Simulation summary

At the r²SCAN level, an O atom (bonded to 2 In and 2 Zn; 3.95 Å from the defect) at interstitial H (charge +1; as a hydroxyl; nearest metals In at 2.3 Å, Zn at 2.4 Å, Zn at 2.4 Å, Ga at 2.7 Å and In at 2.8 Å) in a-InGaZnO₄ (cooling rate 3 K/ps) (remark: not checked against measurements; a learned potential made the glass; includes a lasting rearrangement of the glass; without the cell's charged background, about 0.2 eV higher per unit of positive charge; with the core hole its sign may differ) shows an initial-state O 1s binding-energy shift (relative to its element's mean in the defect-free film) of 0.22 eV and an initial-state O 1s binding-energy shift (relative to the same atom without the defect) of 0.07 eV.